DFT results

transition-state theory on r²SCAN+rVV10 (no better than guessing on published processes) predicts that the initial uptake of bis(cyclopentadienyl)dihydridomolybdenum after the inhibitor acetic acid (100 Pa; a full layer wherever it stays) on clean TiN(100) vs. a-Al2O3 with 7.2 OH/nm² (10 Pa precursor partial pressure) (remark: this method missed its lab check on sticking probabilities; first steps on ideal surfaces, not a film's selectivity; one patch of a glass that a learned potential made; the limits are for a further step that takes 1 s or no time; the slab has a lower form; this approach missed its lab check on selectivity; uptake on Al2O3 is rough; uptake on TiN(100) is rough) has a lower bound on log10 of the TiN(100):Al2O3 uptake-rate ratio at 250 °C of -0.6, a lower bound on log10 of the TiN(100):Al2O3 uptake-rate ratio at 350 °C of -1.9, an upper end of the estimated range of log10 of the TiN(100)-to-Al2O3 uptake rate ratio at 250 °C of 1.2 and an upper end of the estimated range of log10 of the TiN(100)-to-Al2O3 uptake rate ratio at 350 °C of 1.8.